DFT results

| crystal | space group | theory | result |
|---|---|---|---|
| Mn2KAsS | Cmcm, No. 63 | r2SCAN | energy relative to the most stable decomposition products -31 meV/atom |
| YMgAl | R-3m | r2SCAN | energy relative to the most stable decomposition products 39 meV/atom; DOS at the Fermi level 0.66 per eV per atom |
| Ca3Na2Sb4 | P2_1/c, No. 14 | r2SCAN+rVV10 | energy relative to the most stable decomposition products 21 meV/atom |
| Y2Sc3Cu5Ge5 | R3m | r2SCAN | energy relative to the most stable decomposition products 34 meV/atom; atomisation energy per atom 4.64 eV per atom |